DFT results

YP5 [P21/m] was studied in r2SCAN with independent particles and G0W0's gap, at 1064 nm, where its birefringence at 1064 nm, if that lies below the direct gap equals 0.219 and its refractive index at 1064 nm, if that lies below the direct gap equals 3.45.

hexagonal NaBaSb (sodium barium antimonide) [P-62m] was studied in r2SCAN+rVV10 with independent particles and G0W0's gap, at 1064 nm, where its birefringence at 1064 nm, if that lies below the direct gap equals 0.039 and its refractive index at 1064 nm, if that lies below the direct gap equals 2.90.